{"formula": "interfacial arsenic impurity on silicon lattice sites, Ti5Si3(10-11) on Si(001)", "case": "0.56×10¹⁴ per cm²", "xc": "r²SCAN", "remark": "another sort of site lies lower; an idealized interface; this method failed its lab check", "change in electron barrier height upon doping [eV]": 0.00}
{"formula": "aluminum fluoride (01-12)/SrZn2P2(0001) interface", "xc": "r²SCAN+rVV10 with HSE06 band edges", "VBO (AlF3 relative to SrZn2P2) [eV]": -9.00, "CBO (AlF3 relative to SrZn2P2) [eV]": 0.30}
{"formula": "Nb3Pt on GaSb(001)", "xc": "r²SCAN", "specific interface energy γi [J m⁻²]": 0.78}
{"formula": "Fm-3m Ir(110) on F-43m InSb(110)", "xc": "r²SCAN+rVV10", "minimum atom–atom distance between film and substrate [angstrom]": 2.65, "interface dipole potential step ΔV [eV]": 0.91}
{"formula": "Y3Ge5 on InGaP2(110)", "xc": "r²SCAN with HSE06 band edges", "remark": "this method failed a lab check: a barrier's change between two contacts on one III–V crystal; this method failed a lab check: a barrier's change between two nitrides or other such compounds on Si or Ge", "n-type Schottky barrier height [eV]": 0.53, "p-type Schottky barrier height [eV]": 1.20}
{"formula": "Hg0.3125Mg0.6875Se0.6875Te0.3125/In0.3125Al0.6875As0.3125Sb0.6875, coherently strained to (110)-oriented GaSb", "xc": "HSE06 with spin–orbit coupling", "VBO (Hg0.3125Mg0.6875Se0.6875Te0.3125 relative to In0.3125Al0.6875As0.3125Sb0.6875) [eV]": -1.070, "calculated bandgap of Hg0.3125Mg0.6875Se0.6875Te0.3125 [eV]": 1.616, "calculated bandgap of In0.3125Al0.6875As0.3125Sb0.6875 [eV]": 1.346}
{"formula": "ZrRuSi on Cd2SeTe(001)", "xc": "r²SCAN with HSE06 band edges", "remark": "this method failed its lab check", "n-type Schottky barrier height [eV]": -0.05, "p-type Schottky barrier height [eV]": 1.15}
{"formula": "magnesium hydride (100)/gadolinium orthogallate (100) stack", "xc": "r²SCAN+rVV10", "interface separation energy [J m⁻²]": 1.91, "minimum atom–atom distance between film and substrate [angstrom]": 1.75, "interface dipole potential step ΔV [eV]": 0.17}
{"formula": "copper(111) on top of aluminum fluoride (10−10) (rhombohedral trifluoride type)", "xc": "r²SCAN+rVV10", "remark": "this method failed a lab check: a work of adhesion's change between two substrates", "work of interfacial separation per unit area [J m⁻²]": 0.22, "effective work of adhesion min(W_sep, 2γ_metal) [J m⁻²]": 0.22, "wetting angle [degrees]": 152}
{"formula": "silicon(110)/copper gallium diselenide (110) interface", "xc": "r²SCAN+rVV10", "remark": "this method missed its lab check", "CBO (Si relative to CuGaSe2) [eV]": 0.10}
{"formula": "cadmium cyanamide (01-12)/Ba4Sb2O(001) stack", "xc": "r²SCAN+rVV10", "interface separation energy [J m⁻²]": 0.90, "minimum atom–atom distance between film and substrate [angstrom]": 2.67, "interface dipole potential step ΔV [eV]": 1.15}
{"formula": "magnesium(0001)/single-layer WSSe (S side down)", "xc": "r²SCAN+rVV10 with HSE06 band edges", "remark": "this method failed a lab check: a barrier's change between two contacts, against spectra", "n-type Schottky barrier height [eV]": 0.339, "p-type Schottky barrier height [eV]": 1.591}